Computed values

formula	space group	case	method	remark	result
HfZr2C3	P-3m1	(10-10) surface plane, 8.5 Å film	WC	-	work function 3.38 eV
ordered Mg0.5Hg0.5S	Pna2_1	(010) surface plane, 4.1 Å film	PET-OMat-S (machine-learned potential)	-	surface energy per unit area 0.27 J m⁻²
Sc5Bi4Te	I4/m	-	HISS	-	DOS near EF (about ±0.4 eV) 0.253 states/eV per atom
Ru2NiCuAl4	I4mm	-	r2SCAN	-	ΔHf -0.64 eV/atom
CsRbCaCl4	I4mm	(100) surface, 8.0 Å film	GAM	-	CBM depth below vacuum 1.50 eV
Pb2SnS2Te	P-3m1	(11-20) surface plane, 4.3 Å film	SG4	-	ionization potential (IP) 4.61 eV
Sc6SnSe5	C2/m	In-for-Sc substitution (site 1 of 2), 1 in 24	r2SCAN	-	unit cell dimension a 6.813 Å; lattice constant b 11.82 Å; length of lattice vector c 6.819 Å; mean dopant-site bond length (CN = 6) 2.907 Å; relative change in volume per atom 1.526 %
InCoF6	R-3	Pb-for-In substitution, 1 in 4	r2SCAN+SOC	doubtful: the run may have ended in a false, metastable or unconverged electronic or spin state	DOS near EF (about ±0.4 eV) 0.235 states/eV per atom
ZrMnGe2	P4/nmm	(101) surface, 10.4 Å film	HISS	doubtful: it includes the strain energy of another functional's geometry	surface energy per unit area 1.40 J m⁻²
Ti2RhS4	C2/m	(110) surface, 9.7 Å film	PBEsol	-	work function 4.99 eV
Mo3Re2S7Te3	Cm	two-dimensional crystal, 2 layers	LDA	doubtful	work function 5.36 eV
Ba5Rh2Au	Fmmm	neutral missing Rh atom (site 2 of 2), 32-atom cell	PBEsol	-	DOS near EF (about ±0.4 eV) 0.685 states/eV per atom
Ba2Ga2O5	C2/m	-	WC	doubtful	harmonic average of the effective mass of holes over crystal directions 1.275 m0
ordered InP0.5As0.5	Pca2_1	(100) surface plane, 10.9 Å film	r2SCAN	-	CBM depth below vacuum 4.36 eV
Lu2ZnO4	C2/m	Al substituting for Zn, 1 in 4	r2SCAN	-	cell spin magnetic moment 1 Bohr magnetons; maximum site-projected spin moment 0.079 Bohr magnetons
Sr2Au2Al	C2/m	neutral Al-on-Au antisite defect (9-fold site), 30-atom cell	WC	-	DOS near EF (about ±0.4 eV) 0.634 states/eV per atom
La2Pd3IrSn4	C222	-	HSE06	-	DOS near EF (about ±0.4 eV) 0.458 states/eV per atom
YWN3	C2/m	(010) surface plane, 3.6 Å film	MS-PBEl	doubtful: it includes the strain energy of another functional's geometry	surface energy per unit area 0.97 J m⁻²
Hf2NbCr2C5	R3m	neutral missing Nb atom, 40-atom cell, from the pure elements	PBEsol	-	defect formation energy 6.18 eV
Sn4GeS4Se6	Cm	two-dimensional crystal, 2 layers	HSE06+D3(BJ)	-	computed bandgap energy 1.26 eV
Au5Ag4Al	P4/mmm	(110) surface, 8.3 Å film	HSE06	-	work function 4.48 eV
LiRaAgAs2	I-4m2	neutral missing Ra atom, 25-atom cell, from the pure elements	PET-MAD-S 1.6 (machine-learned potential)	-	defect formation energy 3.59 eV
In4NP2As	Cm	-	PET-MAD-S 1.6 (machine-learned potential)	-	V/N 23.4 Å³/atom
ordered Mg0.5Zn0.5Te	Pnma	(001) surface plane, 11.5 Å film	PBEsol	-	CBM depth below vacuum 3.09 eV
Y3Ni8Ag	R3m	-	r2SCAN	-	unit cell dimension a 4.959 Å; length of lattice vector c 24.45 Å
inverse Heusler Mn2FeAl	F-43m	-	PBEsol	doubtful	V/N 11.3 Å³/atom
Mg3Zn5O8	R3m	neutral O vacancy (site 3 of 8), 48-atom cell, from the pure elements	MACE-MPA-0 (machine-learned potential)	-	defect formation energy 6.67 eV
LaO2	P-1	(010) surface plane, 12.7 Å film	r2SCAN	-	surface energy per unit area 0.73 J m⁻²
MgCd2S3	Cmc21	(010) surface, 7.1 Å film	WC	doubtful: it includes the strain energy of another functional's geometry	surface energy per unit area 0.48 J m⁻²
Sc2TiRh5B2	P4/mbm	Hf-for-Sc substitution, 1 in 8	r2SCAN	-	DOS near EF (about ±0.4 eV) 0.294 states/eV per atom
CoNi	C2/m	(001) surface plane, 11.3 Å film	PBEsol	-	net magnetization 1.18 Bohr magnetons per atom
YCuSi	P-6m2	(11-20) surface plane, 4.1 Å film	HSE06	-	work function 3.45 eV